{"formula": "Ca3Pb3Ir2O12", "sg": "P1, no. 1", "xc": "r²SCAN", "E_f [eV atom⁻¹]": -1.73}
{"formula": "K2Ag2ZrTe4", "sg": "C222, no. 21", "xc": "HSE06", "net spin moment [μB per atom]": 0.00}
{"formula": "Ca4Ag4Ga", "sg": "I4/mmm, no. 139", "xc": "PBEsol", "crystallographic density D_x [g/cc]": 4.81, "DOS at the Fermi level [per eV per atom]": 0.65}
{"formula": "LiMnSnS4", "sg": "Imma, no. 74", "xc": "PBE", "mean atomic volume [Å³/atom]": 19.8}
{"formula": "KCaAlF6", "sg": "P42/mmc, no. 131", "xc": "PBE", "crystallographic density D_x [g/cc]": 2.64, "E_hull (compound itself excluded from the hull) [meV atom⁻¹]": 14, "atomisation energy per atom [eV atom⁻¹]": 4.99}
{"formula": "K2NiO3", "sg": "Pnma, no. 62", "xc": "r2SCAN+U", "mean atomic volume [Å³/atom]": 14.1}
{"formula": "YNi2O4", "sg": "I41/a, no. 88", "case": "double counting: following, kelvin: 600", "xc": "PBEsol+DMFT at 600 K", "magnetic-ion PDOS normalized to the total DOS at the poorer DMFT gap edge (0 when the gap is absent or determined by a wide band) [%]": 0.0}
{"formula": "YAcF6", "sg": "Pmn21, no. 31", "xc": "r2SCAN+rVV10", "E_f [eV atom⁻¹]": -4.54}
{"formula": "UTc3C", "sg": "Pm-3m, no. 221", "xc": "r²SCAN", "remark": "the magnetic order is undecided", "maximum on-site magnetic moment [Bohr magnetons]": 0.45, "volume magnetization μ_0M [T]": 0.02, "modulus of the electron spin polarization P(E_F) [%]": 24, "energy of the lowest non-ferromagnetic order relative to the ferromagnetic state [meV per magnetic atom]": 1}
{"formula": "K2BaMnRu2O9", "sg": "R-3m, no. 166", "xc": "r2SCAN+U", "mean atomic volume [Å³/atom]": 13.6}
{"formula": "V3Os2Be2", "sg": "Cmm2", "xc": "r²SCAN", "mean atomic volume [Å³/atom]": 12.2}
{"formula": "AlCr3O6", "sg": "R3, no. 146", "xc": "r2SCAN+U", "E_f [eV atom⁻¹]": -2.62}
{"formula": "Sr2PO3F3", "sg": "Cc, no. 9", "xc": "G0W0@r2SCAN", "calculated difference between the direct and fundamental G0W0 band gaps without excitonic effects [eV]": 0.27}
{"formula": "CaMgCo2O6", "sg": "C2/c, no. 15", "xc": "r²SCAN", "mean atomic volume [Å³/atom]": 12.0}
{"formula": "Ni2SiAs", "sg": "P21/m, no. 11", "xc": "PBE", "K_0 [GPa]": 136}
{"formula": "LiFeP", "sg": "P4/nmm, no. 129", "xc": "HSE06", "calculated direct band gap [eV]": 1.08}
{"formula": "ZnBe2S3", "sg": "P-4m2, no. 115", "xc": "HSE06", "E_f [eV atom⁻¹]": -1.09}
{"formula": "CoU2O6", "sg": "P321, no. 150", "xc": "r2SCAN+U", "crystallographic density D_x [g/cc]": 8.67, "E_hull (compound itself excluded from the hull) [meV atom⁻¹]": -28}
{"formula": "Lu3GeB", "sg": "Pm-3m, no. 221", "xc": "r²SCAN", "E_f [eV atom⁻¹]": -0.46}
{"formula": "Zn2AlPN4", "sg": "I-42m, no. 121", "xc": "r2SCANh", "E_f [eV atom⁻¹]": -0.81}
{"formula": "Ti2ReMn3", "sg": "P63/mmc", "xc": "r²SCAN", "crystallographic density D_x [g/cc]": 8.71, "atomisation energy per atom [eV atom⁻¹]": 4.63, "DOS at the Fermi level [per eV per atom]": 0.829}
{"formula": "RbTl4Cl5", "sg": "P21, no. 4", "xc": "r2SCAN+rVV10", "E_f [eV atom⁻¹]": -1.39}
{"formula": "TiNi2Zn", "sg": "Fm-3m", "xc": "the RPA on formation and cohesion (on PBEsol's orbitals)", "remark": "from hcp Ti", "RPA formation energy [eV atom⁻¹]": -0.41}
{"formula": "rock-salt lanthanum monotelluride", "case": "temperature: 1600", "xc": "PET-MAD", "mean α_L (300–1600 K) from uMLIP molecular dynamics [ppm/°C]": 15.6, "difference between the highest and lowest axial thermal expansion coefficients over 300–1600 K from molecular dynamics with a universal machine-learning potential [ppm/°C]": 0.0}